Calculated properties

We ran DFT-r2SCAN on a Ga atom (bonded to 4 O; 3.50 Å from the defect) at an O vacancy (charge +2; the missing O was bonded to 1 In and 2 Ga; nearest metals Ga at 1.9 Å, Ga at 2.2 Å, In at 2.7 Å, Ga at 3.2 Å and Zn at 3.5 Å) in amorphous InGaZnO4 of low density (5.24 g/cm³) (remark: not checked against measurements; a learned potential made the glass; without the cell's charged background, about 0.2 eV higher per unit of positive charge; with the core hole its sign may differ) and found that its initial-state Ga 1s binding-energy shift (relative to its element's mean in the defect-free film) is 0.54 eV and its initial-state Ga 1s binding-energy shift (relative to the same atom without the defect) is 0.62 eV.